Task: estimate the PBEsol ΔSCF on r²SCAN+rVV10 geometries result for a C atom (in C6H17HfN2Se; bonded to 3 H and N; one of 2 alike) of the adsorbed product of the step O-Hf(NEtMe)3* + H2Se → O-Hf(NEtMe)2(SeH)* + HNEtMe (earlier: Hf(NEtMe)4 binds at O-H and loses NEtMe as HNEtMe) on α-cristobalite SiO2 (101) with silanol number αOH = 4.9 nm⁻² (single silanols) (adsorbed at a surface density of 0.61 × 10¹⁴ per cm²) (remark: not checked against measurements; the product may have lower forms).
Answer: C 1s CLS (reference: C bound to 3 H and 1 N in gas-phase TEMAHf) -0.13 eV

Task: estimate the HSE06 ΔSCF on r²SCAN+rVV10 geometries result for a C atom (in C3H7Cl2Si; bonded to 2 H, C and Si) of reacted Si(nPr)Cl3 (split into C3H7Cl2Si (on Hf and O) and Cl (on Hf)) on surface-hydroxylated m-HfO2(-111) (2.3 OH_t and 2.3 OH_br per nm²) (adsorbed at a surface density of 0.76 × 10¹⁴ per cm²) (remark: not checked against measurements; other products may be lower).
Answer: core-level C 1s binding-energy shift (relative to C bonded to 2 H, C and Si in gaseous Si(nPr)Cl3) -1.33 eV

Task: estimate the RPBE ΔSCF on r²SCAN+rVV10 geometries result for a C atom (in C4H10Al; bonded to 2 H, C and Al; one of 2 alike) of reacted AlEt3 (split into C4H10Al (on O) and C2H5 (on Mo)) on Mo(110), with half a layer of O in threefold hollows (2×1) (coverage 0.89 per nm²) (remark: not checked against measurements; other products may be lower).
Answer: core-level C 1s binding-energy shift (relative to C bonded to 2 H, C and Al in gaseous AlEt3, after adding the adsorbate-free surface's work function) -1.18 eV

Task: estimate the PBEsol ΔSCF on r²SCAN+rVV10 geometries result for a C atom (in C10H9Ru; bonded to H, 2 C and Ru, and to Ru of the surface) of the adsorbed product of the step RuCp2 → C10H9Ru* + H* (RuCp2 dissociates at a C-H bond of a ring) on Ru(0001) with a quarter monolayer of atomic oxygen adsorbed at hcp hollows in a (2×2) arrangement (adsorbed at a surface density of 0.99 × 10¹⁴ per cm²) (remark: not checked against measurements; the product may have lower forms).
Answer: C 1s core-level shift relative to C bonded to H, 2 C and Ru in gas-phase RuCp2 (adsorbate-free surface's work function added) -0.45 eV